Computed values

crystal	case	method	remark	result
amorphous Si3N4 with 4.3 NH2 and 4.3 NH per nm²	reaction [C2H4S2]H* + Ru(EtCp)2 → [C2H4S2]Ru(EtCp)* + EtCpH (Ru(EtCp)2 = bis(ethylcyclopentadienyl)ruthenium) at a full inhibitor layer of 1,2-ethanedithiol (bound by ethanedithiol + NH2* → C2H5S2* + NH3; 3.4 per nm²), 1.16 nm² cell, gas at 10 Pa	transition-state theory on HSE06-D3(BJ)//r²SCAN+rVV10	not checked against measurements; crowded by its periodic images; its edge-sharing tetrahedra may be unusually reactive; one patch of a glass that a learned potential made; the reference layer relaxed to a lower form; the slab has a lower form; with estimated vibrations	log10 of the net rate per site in s⁻¹ at 150 °C, ignoring competing reactions -13.2; log10 of the net rate per site in s⁻¹ at 250 °C, ignoring competing reactions -10.8; log10 of the net rate per site in s⁻¹ at 350 °C, ignoring competing reactions -9.2
clean (111) facet of Cu	reaction Al(iBu)3 → AlC8H18* + C4H8* + H* (in which further bonds part too; Al(iBu)3 = triisobutylaluminium), 10 Pa gas pressure, 1.48 nm² cell	transition-state theory on optB88-vdW//r²SCAN+rVV10	r2SCAN+rVV10 missed its lab check on sticking probabilities; a by-product's leaving isn't counted; a lower path may exist; assumes that the H is carried off; other bonds change too	log10 of the net rate per site in s⁻¹ at 150 °C, ignoring competing reactions 2.5; log10 of the net rate per site in s⁻¹ at 250 °C, ignoring competing reactions 4.0; log10 of the net rate per site in s⁻¹ at 350 °C, ignoring competing reactions 3.9; log10 of the net rate per site in s⁻¹ at 450 °C, ignoring competing reactions 3.3